r2SCAN predicts that tetragonal PdFeSc2C (space group P4/mmm, No. 123) has a mean interband ε2 from 800 to 2500 nm of 26.
r2SCAN gives NbAlB4 (space group Immm) a mean interband ε2 from 800 to 2500 nm of 27.
r2SCAN gives tetragonal PaLiAsO (space group P4/nmm, No. 129) a mean interband ε2 from 800 to 2500 nm of 10.
r2SCAN predicts that tetragonal Au5Ag4 (space group I4/mmm, No. 139) has a mean interband ε2 from 800 to 2500 nm of 25.
r2SCAN gives LaRh3Si2 (space group P6/mmm) a mean interband ε2 from 800 to 2500 nm of 29.
r2SCAN gives Hf6RuSn2 (space group P-62m) a mean interband ε2 from 800 to 2500 nm of 28.
r2SCAN gives ScTiRu2 (space group P4/mmm) a mean interband ε2 from 800 to 2500 nm of 11.
r2SCAN gives InMo6S8 (space group R-3) a mean interband ε2 from 800 to 2500 nm of 14.